DFT results

Crystal & Symmetry & System & Theory & Remark & Defect formation enthalpy ΔH_f [eV] \\
\hline
monoclinic GaCd2CuS4 & Cm & neutral Cu-on-Ga antisite, 32-atom cell, from the pure elements & DFT (LDA) & doubtful: it includes the strain energy of another functional's geometry & 1.63 \\
Y3ScIn4N8 & Cm & neutral O interstitial, 32-atom cell, from the pure elements & MS1 & doubtful: it includes the strain energy of another functional's geometry & 0.05 \\
orthorhombic InPt2Hf2Sb & Fdd2 & neutral vacancy on the In sublattice, 24-atom cell, from the pure elements & MACE-MPA-0 (machine-learned potential) & - & 2.63 \\
rhombohedral ZnRh3Ca2 & R-3m & neutral vacancy on the Rh sublattice, 24-atom cell, from the pure elements & PET-OMAD-S (machine-learned potential) & - & 1.34 \\